- amorphous SiO2 with 4.1×10¹⁴ OH/cm², TiCl4 adsorbed on a full inhibitor layer of bis(dimethylamino)dimethylsilane (bound by SiMe2(NMe2)2 + H* → SiC4H12N* + C2H7N; 2.1 per nm²), in-plane cell area 1.45 nm²: r2SCAN+rVV10 (remark: not checked against measurements; one patch of a glass that a learned potential made; the slab has a lower form) energy change on adsorption of the intact molecule (negative if bound) -0.68 eV